Computed values

| Formula | Space group | Theory | Remark | Heat of formation [eV atom⁻¹] | lab value |
|---|---|---|---|---|---|
| LiScO2 | P6_3/mmc, No. 194 | MACE-MPA-0 (machine-learned potential) | - | -2.98 | - |
| SbNbO4 | P-4m2, No. 115 | GGA-PBE | - | -1.72 | - |
| Hf2NbTiO8 | P-4m2 | MACE-MPA-0 (machine-learned potential) | - | -3.22 | - |
| MgPtAgGa | F-43m, No. 216 | GGA-PBE | - | -0.36 | - |
| InS | Fm-3m | GGA-PBE | doubtful: it includes the strain energy of another functional's geometry | -0.40 | InS (Pnnm): formation enthalpy -33 kcal/mol (298 K) |
| In2Al4N3Sb3 | P3m1, No. 156 | DFT-LDA | doubtful: it includes the strain energy of another functional's geometry | -0.40 | - |
| HfSnO4 | P-4m2, No. 115 | rev-vdW-DF2 | - | -2.72 | - |
| Sn3Si2Ge5 | R3m | revPBE+D3(BJ) | doubtful: it includes the strain energy of another functional's geometry | 0.11 | - |
| Li2PdH2 | I4/mmm, No. 139 | rSCAN | doubtful: it includes the strain energy of another functional's geometry | -0.49 | - |
| HgMg2SeTe2 | I-4m2, No. 119 | GGA-PBE | - | -0.74 | - |
| ScB5As6 | Amm2, No. 38 | r2SCAN+rVV10 | doubtful: it includes the strain energy of another functional's geometry | 0.42 | - |
| SrSn3Te4 | Pm-3m, No. 221 | rSCAN | - | -0.68 | - |
| ordered In0.5Al0.5N | P3m1, No. 156 | r²SCAN | - | -0.73 | - |
| zinc-blende MgSe | - | GGA-PBE | - | -1.25 | MgSe (phase not stated): formation enthalpy -272.9 kJ/mol, or -1.414 eV/atom |
| Mg2Tm12V2Fe | I4/mmm, No. 139 | GGA-PBE | - | 0.09 | - |
| pyrite-type GeO2 | - | MACE-MPA-0 (machine-learned potential) | - | -1.56 | GeO2 (phase not stated): formation enthalpy -580 kJ/mol, or -2 eV/atom (298 K) |
| hexagonal MoP | - | SCAN | - | -0.65 | - |
| SrTlVF6 | P-31c | PBE+U | - | -3.27 | - |
| ordered Mg0.75Zn0.25O | Cmmm, No. 65 | r²SCAN | - | -2.61 | - |
| LiNiGa2 | Fm-3m, No. 225 | r²SCAN | - | -0.39 | - |
| LiAlNi4Se8 | F-43m, No. 216 | revPBE | - | -0.34 | - |
| ordered Cd0.2Hg0.8S | I-4m2, No. 119 | PET-OMat-S (machine-learned potential) | - | -0.23 | - |
| In3Ga2AlN6 | P3m1, No. 156 | PW91 | doubtful: it includes the strain energy of another functional's geometry | -0.25 | - |
| MnFe2Ni9 | P-3m1 | GGA-PBEsol | - | -0.09 | - |
| Ga4Te2SeS | P3m1 | PBE+D3(BJ) | - | -0.43 | - |
| Zn3CS | P3m1, No. 156 | MACE-MPA-0 (machine-learned potential) | - | 0.28 | - |
| LuYAl2O6 | P-3m1, No. 164 | MACE-MPA-0+D3(BJ) (machine-learned potential) | - | -3.51 | - |
| AgCuSn2 | P-3m1, No. 164 | SevenNet-0 (machine-learned potential) | - | -0.02 | - |
| WVS2Se2 | P-6m2, No. 187 | PBE+D3(BJ) | - | -0.81 | - |
| BaSrFeH6 | F-43m, No. 216 | GGA-PBEsol | - | -0.53 | - |
| PdPt3 | Pm-3m | RPBE | - | -0.02 | - |
| SnReS3Se | P3m1, No. 156 | rev-vdW-DF2 | - | -0.26 | - |